Computed values

Q: What does PBEsol on HSE06 geometries give for N on O's site next to interstitial H in MgO (Fm-3m) (charge -1, spin 1/2, about Cs symmetry, nucleus: Mg with 1 H at 1.85 Å, 1 N at 2.03 Å and 5 O at 2.09 to 2.26 Å, 1.85 Å from the atom with the most spin) (remark: this charge is never the stable one; the isotropic part lacks core polarization)?
A: The isotropic HFCC of magnesium-25 is -1.65 MHz and the ²⁵Mg axial hyperfine parameter b (A∥ = a + 2b) is -0.77 MHz.